First-principles data

formula; space group; system; theory; remark; binding energy to the step (from its best terrace site to its best step site, positive if it gathers at steps) [eV]; change in the step energy per length (on moving the Sb from the terrace to the step) [meV/Å]; log10 of the ratio of its best step site's occupancy to its best terrace site's (dilute Boltzmann estimate at 25 °C); log10 of the ratio of its best step site's occupancy to its best terrace site's (dilute Boltzmann estimate at 200 °C); log10 of the ratio of its best step site's occupancy to its best terrace site's (dilute Boltzmann estimate at 400 °C)
copper; Fm-3m; Sb impurity on the (111) surface, unreconstructed, with the A step (close-packed, with a square microfacet), on the vicinal (557) surface with terraces 12.4 Å wide, one Sb per 7.6 Å of step; r2SCAN+rVV10 on rescaled PBEsol geometries; this method missed its lab check; 0.45; -59; 7.5; 4.7; 3.3